Computed values

Q: What does HSE06@PBE give for the (11-20) surface of trigonal MgIn$_{2}$HfO$_{6}$ in P-3m1 (5.2 Å thick layer)?
A: The electron affinity χ is 3.5 eV.

Q: What does rSCAN give for the (11-20) surface of rhombohedral CaPbS$_{2}$ in R-3m (8.1 Å thick layer)?
A: The electron affinity χ is 2.5 eV.